{"formula": "Fr2Rb2CuAg3Te4", "sg": "Cm, no. 8", "xc": "HSEsol", "effective mass of electrons [mₑ]": 0.13}
{"formula": "K2MgZrS4", "sg": "P2/m, no. 10", "xc": "vdW-DF3-opt1", "effective mass of electrons [mₑ]": 0.55}
{"formula": "SrNbOsGa", "sg": "F-43m, no. 216", "xc": "DFT-r2SCAN", "effective mass of electrons [mₑ]": 0.16}
{"formula": "Li2HfI6", "sg": "P-31m, no. 162", "xc": "r2SCAN+D3(BJ)", "remark": "doubtful", "effective mass of electrons [mₑ]": 1.94}
{"formula": "SrY2Te4", "sg": "P2/m, no. 10", "xc": "DFT-PBEsol", "effective mass of electrons [mₑ]": 0.34}
{"formula": "ZrHf2S2Se4", "sg": "P3m1, no. 156", "xc": "r2SCAN+D3(BJ)+SOC", "effective mass of electrons [mₑ]": 0.62}
{"formula": "Ga2ZnGeO6", "sg": "R3, no. 146", "xc": "HISS+SOC", "effective mass of electrons [mₑ]": 0.30}
{"formula": "Sr4P2HBr", "sg": "R-3m, no. 166", "xc": "DFT-r2SCAN", "effective mass of electrons [mₑ]": 0.71}
{"formula": "Bi2STeCl2", "sg": "P3m1, no. 156", "xc": "r2SCAN+D3(BJ)", "effective mass of electrons [mₑ]": 0.55}
{"formula": "LiAlTe2 (lithium aluminum telluride)", "sg": "P-3m1, no. 164", "xc": "DFT-HSE06", "effective mass of electrons [mₑ]": 0.27}
{"formula": "SrNa2SiSSe3", "sg": "Cm, no. 8", "xc": "DFT-HSE06", "effective mass of electrons [mₑ]": 0.24}
{"formula": "Cs2MgC2O6", "sg": "R-3m, no. 166", "xc": "optB88-vdW", "remark": "doubtful: it relaxed to a cell whose proportions differ from the given one's by over 8%", "effective mass of electrons [mₑ]": 1.12}
{"formula": "YInSe2", "sg": "R3m, no. 160", "xc": "BEEF-vdW", "effective mass of electrons [mₑ]": 0.51}
{"formula": "LiYSe2", "sg": "P3m1, no. 156", "xc": "MS2", "effective mass of electrons [mₑ]": 0.80}
{"formula": "InGaScP3", "sg": "P63mc, no. 186", "xc": "DFT-r2SCAN", "effective mass of electrons [mₑ]": 0.55}
{"formula": "CsYHgBr6", "sg": "P312, no. 149", "xc": "r2SCAN+D3(BJ)", "effective mass of electrons [mₑ]": 0.78}
{"formula": "ordered Sr0.5Ca0.5Se2", "sg": "P2/c, no. 13", "xc": "DFT-PBEsol", "effective mass of electrons [mₑ]": 0.41}
{"formula": "Li3YP2", "sg": "P-3m1, no. 164", "xc": "DFT-r2SCAN", "effective mass of electrons [mₑ]": 0.33}
{"formula": "KIBr2", "sg": "P63/mmc, no. 194", "xc": "DFT-HSE06", "effective mass of electrons [mₑ]": 0.67}
{"formula": "Cs2RbKI4", "sg": "Cmmm", "xc": "DFT-r2SCAN", "effective mass of electrons [mₑ]": 0.36}
{"formula": "Ba2PbSnSe3S", "sg": "Pm, no. 6", "xc": "optPBE-vdW", "effective mass of electrons [mₑ]": 0.27}
{"formula": "CsKRb2Mg4Bi4", "sg": "I4mm, no. 107", "xc": "DFT-HSE06", "effective mass of electrons [mₑ]": 0.09}
{"formula": "B7NP6", "sg": "R3, no. 146", "xc": "DFT-r2SCAN", "effective mass of electrons [mₑ]": 0.32}
{"formula": "ordered Cs0.2Rb0.8I", "sg": "Immm, no. 71", "xc": "r2SCAN+D3(BJ)-ATM", "effective mass of electrons [mₑ]": 0.35}